At the r2SCAN level, InTaCl3 [R-3] shows a density ρ of 5.02 g/cm^3, a formation energy with respect to competing phases of 50 meV/atom and an atomization energy per atom of 4.09 eV/atom.
At the r²SCAN+D4 level, trigonal Ir3SbTe2 [P-3m1, #164] shows a density ρ of 12.98 g/cm^3, a formation energy with respect to competing phases of 569 meV/atom and a density of states at the Fermi level of 0.58 per eV per atom.
According to r2SCAN, cubic Ir2HfMg [Fm-3m, #225] has a density ρ of 15.25 g/cm^3, a formation energy with respect to competing phases of -87 meV/atom, an atomization energy per atom of 6.49 eV/atom and a density of states at the Fermi level of 0.05 per eV per atom.
At the r²SCAN+rVV10 level, YCuZn2Te4 [R3m] shows a density ρ of 5.90 g/cm^3, a formation energy with respect to competing phases of 21 meV/atom and an atomization energy per atom of 3.52 eV/atom.
At the r²SCAN+rVV10 level, KNaSb2Se4 [P1] shows a density ρ of 4.27 g/cm^3, a formation energy with respect to competing phases of 30 meV/atom and an atomization energy per atom of 3.06 eV/atom.
According to r²SCAN+rVV10, Na3SnBi2 [Imma] has a density ρ of 6.10 g/cm^3, a formation energy with respect to competing phases of 21 meV/atom, an atomization energy per atom of 2.33 eV/atom and a density of states at the Fermi level of 0.25 per eV per atom.
According to r2SCAN, orthorhombic GaSc5Ge2 [Cmcm, #63] has a density ρ of 4.47 g/cm^3, a formation energy with respect to competing phases of -5 meV/atom, an atomization energy per atom of 4.66 eV/atom and a density of states at the Fermi level of 0.50 per eV per atom.
At the r²SCAN+rVV10 level, trigonal ScCuSe2 [P-3m1, #164] shows a density ρ of 5.28 g/cm^3 and an atomization energy per atom of 4.65 eV/atom. In the lab, ScCuSe2 (trigonal, P-3) shows a density of 5.39 g/cm³ (X-ray).
According to r²SCAN+U, monoclinic Cr3Fe2Ag3Li4O16 [Cm, #8] has a density ρ of 4.69 g/cm^3.
According to r²SCAN+U, Li5CuO3 [Imm2] has a density ρ of 3.16 g/cm^3 and a formation energy with respect to competing phases of 105 meV/atom.
According to r2SCAN, tetragonal Tc5Ta2Ge2 [I4/mmm, #139] has a density ρ of 12.38 g/cm^3, an atomization energy per atom of 6.42 eV/atom and a density of states at the Fermi level of 0.23 per eV per atom.
According to r2SCAN, monoclinic TaMgBaN3 [C2/c, #15] has a density ρ of 7.27 g/cm^3 and an atomization energy per atom of 5.65 eV/atom.
At the r²SCAN+rVV10 level, cubic VAg3S4 [P-43m, #215] shows a density ρ of 4.02 g/cm^3, a formation energy with respect to competing phases of 58 meV/atom and an atomization energy per atom of 3.76 eV/atom.
According to r2SCAN, orthorhombic HgAs2 [Pna2_1, #33] has a density ρ of 7.04 g/cm^3 and an atomization energy per atom of 2.03 eV/atom.
According to vdW-DF-cx, TaPo2Te3 [Cmcm] has a density ρ of 8.84 g/cm^3 and a density of states at the Fermi level of 0.54 per eV per atom.
According to r2SCAN, cubic VOs2Si [Fm-3m, #225] has a density ρ of 14.59 g/cm^3, a formation energy with respect to competing phases of -32 meV/atom, an atomization energy per atom of 6.81 eV/atom and a density of states at the Fermi level of 0.39 per eV per atom.
According to PBEsol, tetragonal NiMg4Ge [P4/nbm, #125] has a density ρ of 3.37 g/cm^3 and a density of states at the Fermi level of 0.28 per eV per atom.
According to r2SCAN, Li2HfTiIr2GeSi [P-4m2] has a density ρ of 10.66 g/cm^3, a formation energy with respect to competing phases of 12 meV/atom and an atomization energy per atom of 5.48 eV/atom.
At the r2SCAN level, CdSb2 [Pna21] shows a density ρ of 5.47 g/cm^3, a formation energy with respect to competing phases of 1 meV/atom and an atomization energy per atom of 2.12 eV/atom.
At the r²SCAN+rVV10 level, trigonal WGaSe3 [P3, #143] shows a density ρ of 7.09 g/cm^3.
According to r²SCAN+rVV10, orthorhombic BaKP [Pnma, #62] has a density ρ of 3.53 g/cm^3, a formation energy with respect to competing phases of 45 meV/atom and an atomization energy per atom of 3.10 eV/atom.
At the r²SCAN+rVV10 level, tetragonal Ca4Li2SbAsO2 [P4/mmm, #123] shows a density ρ of 3.59 g/cm^3, a formation energy with respect to competing phases of 50 meV/atom and an atomization energy per atom of 4.33 eV/atom.
At the r2SCAN level, hexagonal Al3Cu9Ge [P6_3/m, #176] shows a density ρ of 7.50 g/cm^3, a formation energy with respect to competing phases of 37 meV/atom, an atomization energy per atom of 3.97 eV/atom and a density of states at the Fermi level of 0.24 per eV per atom.
At the r²SCAN+rVV10 level, tetragonal Ga2MgTe2 [I4_1/amd, #141] shows a density ρ of 4.61 g/cm^3, a formation energy with respect to competing phases of 50 meV/atom and an atomization energy per atom of 3.11 eV/atom.
According to r2SCAN, trigonal GaRhMg [P-3m1, #164] has a density ρ of 7.25 g/cm^3, a formation energy with respect to competing phases of 69 meV/atom, an atomization energy per atom of 3.87 eV/atom and a density of states at the Fermi level of 0.40 per eV per atom.
According to r2SCAN, Ba4CaSnNb2O12 [R-3m] has a density ρ of 6.19 g/cm^3, a formation energy with respect to competing phases of -7 meV/atom and an atomization energy per atom of 6.08 eV/atom.
According to r2SCAN, rhombohedral Sc2Ca3S5 [R-3m, #166] has a density ρ of 3.00 g/cm^3, a formation energy with respect to competing phases of 45 meV/atom, an atomization energy per atom of 5.18 eV/atom and a density of states at the Fermi level of 0.34 per eV per atom.
According to r2SCAN, hexagonal RuHfP has a density ρ of 11.57 g/cm^3, a formation energy with respect to competing phases of 14 meV/atom, an atomization energy per atom of 6.52 eV/atom and a density of states at the Fermi level of 0.70 per eV per atom.
At the r²SCAN+rVV10 level, monoclinic Ta5Se8 [C2/m, #12] shows a density ρ of 9.02 g/cm^3, a formation energy with respect to competing phases of 56 meV/atom, an atomization energy per atom of 5.72 eV/atom and a density of states at the Fermi level of 0.36 per eV per atom.
According to r2SCAN, monoclinic Al2Rb4O5 [P2_1/c, #14] has a density ρ of 3.89 g/cm^3, a formation energy with respect to competing phases of 24 meV/atom and an atomization energy per atom of 4.55 eV/atom.
At the r2SCAN level, CaNb4O8 [Cm] shows a density ρ of 5.60 g/cm^3, a formation energy with respect to competing phases of -8 meV/atom, an atomization energy per atom of 6.76 eV/atom and a density of states at the Fermi level of 0.23 per eV per atom.
At the r2SCAN level, orthorhombic GaLaGeO5 [Pbam, #55] shows a density ρ of 6.27 g/cm^3, a formation energy with respect to competing phases of 13 meV/atom and an atomization energy per atom of 5.68 eV/atom.